Calculated properties

When the reaction O-H* + (O)2SiHCl* → (O)3SiH* + HCl (later ligand exchange; following O-H* + SiHCl3 → O-SiHCl2* + HCl and then O-H* + O-SiHCl2* → (O)2SiHCl* + HCl; the grafted Si is bonded to two O of the surface) on hydroxyl-covered α-Al2O3(0001) surface bearing 15.3 bridging OH groups nm⁻² (periodic surface cell, 1.37 nm²) is calculated with r²SCAN+rVV10 (remark: not checked against measurements), the energy change of reaction, final state = separated products is 0.89 eV. When the etch step *OH + *OH → *O + H2O(g) (H2O forming from OH and a neighbouring OH; once the site has reacted with 2 HCl) on bare bixbyite In2O3(111) (1.78 nm² cell) is calculated with rev-vdW-DF2//r²SCAN+rVV10 (remark: not checked against measurements; the initial surface may have a lower form; the product is barely a minimum), the E(adsorbed products) − E(reactants), before desorption is 1.35 eV. We ran HSE06-D3(BJ)//r²SCAN+rVV10 on the etch step (*Ge)(*Si)GeCl2 → the surface without it + GeCl2(g) (GeCl2 leaving; once the site has reacted with 1 HCl) on Si0.5Ge0.5(100)-(2×1), with one Cl on each dimer atom (at the Ge that starts bonded to Cl at 2.17, Cl at 2.18, Si at 2.41 and Ge at 2.45 Å, whose 2.41 Å bond breaks, whose 2.45 Å bond breaks, 1.22 nm² cell) (remark: r2SCAN+rVV10 missed its lab check on desorption; includes the strain of a crowded layer; one random arrangement of the alloy) and found that its reaction energy E_rxn with the separated products as the final state is 2.21 eV and its desorption energy E_des of the volatile product is 0.76 eV. We ran r²SCAN on r²SCAN+rVV10 geometries on the reaction Sn-O + CH3OH → Sn-OCH3 + H-O of one molecule with one Sn-O bond in glassy SnO2 (for one 1.93 Å Sn–O bond chosen for its low-energy transition state, attacked Sn coordinated by 5 O, leaving O by 2 Sn, Sn–O–Sn angle 141°) (remark: the same calculation in r2SCAN+rVV10 missed its lab check on reaction energies; a learned potential made the glass; other bonds change too; the search is unsure in glasses with a metal; the attacked bond doesn't fully break) and found that its reaction energy relative to the gas-phase molecule and the pristine glass (negative = exothermic) is 1.16 eV. We ran r²SCAN+rVV10//rev-vdW-DF2 on the reaction Al(CH3CH(CH2)CH3)2(iPr-amd)* → Al(CH3CH(CH2)CH3)(iPr-amd)* + CH3CH(CH2)CH3* on Al-terminated NiAl(100) (iPr-amd: N,N'-diisopropylacetamidinate) (remark: this method puts whole depositions too far uphill) and found that its surface reaction energy ΔE, each adsorbate in its own cell is -1.32 eV. We ran ωB97M-V//r²SCAN+rVV10 on the reaction Zn(C2H5)2(g) → ZnC2H5* + C2H5* (dissociative adsorption; ZnC2H5 goes to the Ga rest atom and C2H5 to the Ga adatom) at an adatom and the nearest rest atom (bare Ga and bare Ga) on clean GaN(0001)-(2×2) surface with Ga adatoms (periodic surface cell, 1.05 nm²) (remark: not checked against measurements; one fragment hasn't reached its own site; other bonds change too) and found that its reaction energy relative to the separated reactants is -2.07 eV. We ran rev-vdW-DF2 on O2(ad) → 2 O(ad) on the dmbd-precovered Ru(10-15) surface, 1.2 dmbd per nm² (1.69 nm² cell, dmbd: 2,3-dimethylbutadiene) (remark: not checked against measurements; an adsorbed state may be short-lived; it may split as it lands) and found that its surface reaction energy ΔE, each adsorbate in its own cell is -3.68 eV. When the reaction H2* + Cl* → HCl* + H* on Al-terminated Al3Ti(110) precovered with 11.4 Cl per nm² (cell cross-section 1.4 nm^2) is calculated with r²SCAN+rVV10//rev-vdW-DF2 (remark: not checked against measurements; the surface itself rearranges; an adsorbed state may be short-lived; the layer rearranges into a lower form than its reference; the layer has a lower arrangement that the search missed; may include a further rebuilding of the surface), the surface reaction energy ΔE, each adsorbate in its own cell is 0.17 eV.